Computed values

With HSE03, we obtain for SnPbSeTe [I-4m2] (remark: doubtful: it includes the strain energy of another functional's geometry) a mixing energy relative to Pb2SeTe and Sn2SeTe in the P4/mmm structure of 3.889 meV atom⁻¹.

With vdW-DF2, we obtain for Sn3PbSe2Te2 [I4/mmm] (remark: doubtful: it includes the strain energy of another functional's geometry) a mixing energy relative to Pb2SeTe and Sn2SeTe in the P4/mmm structure of -8.309 meV atom⁻¹.